DFT results

1. amorphous InGaZnO4 cooled from the melt at 3 K/ps, O atom (bonded to 2 In and 2 Ga at 1.81 to 2.29 Å), quenched, defect-free, sample ID 8: DFT-r2SCAN (remark: such values missed their lab check; a learned potential made the glass) quadrupole coupling C_Q of ¹⁷O -2.12 MHz, field-gradient asymmetry η 0.87